r2SCAN+rVV10 predicts that the reaction Si-CH3 + HF → Si-F + CH4 of one molecule with one Si-CH3 bond in methyl-terminated OSG (SiCOH) with Me/Si = 1.0 (Si$_{22}$C$_{22}$O$_{33}$H$_{66}$ cell) (for one representative 1.84 Å Si–C bond, attacked Si coordinated by 3 O and 1 C, leaving C by 3 H and 1 Si, at 110°, 111° and 113° to the breaking bond) (remark: barely checked against measurements; the glass is a bond-switching model; probably about 0.2 eV too low, to judge by coupled cluster on molecules) has a TS energy (relative to the isolated molecule and bare glass) of 1.43 eV and a reaction barrier measured from the molecule's most stable state beside the bond of 1.97 eV.